At the GGA-PBEsol level, SnRbCsI6 (space group F-43m, cubic) (remark: doubtful: the cell and its end members may not have kept one structure) shows a ΔH_mix relative to Cs2SnI6 (Fm-3m) and Rb2SnI6 (Fm-3m) of 0.192 meV/atom.
At the GGA-PBEsol level, an Ag substitutional on Cu (AgCu) (site 2 of 4) in Cu4PtCo2 (space group R3m, rhombohedral) (-3.6% equibiaxial strain parallel to (0001), Ag doping level 25%) shows an average DOS within approximately ±0.4 eV of the Fermi level of 0.745 states/eV per atom, a spin polarization near the Fermi level of -55.77 %, a total spin magnetic moment of the cell of 3.393 μ_B and a largest local magnetic moment (spin contribution) of 1.699 μ_B.
According to GGA-PBE, In2GaAl3As6 (space group C2/m) has an average DOS within approximately ±0.4 eV of the Fermi level of 0.385 states/eV per atom.
At the GGA-PBE level, the Co3Se4 (001) surface (space group C2/m, monoclinic) (5.4 Å thick) shows a calculated band-gap energy of 0.0 eV.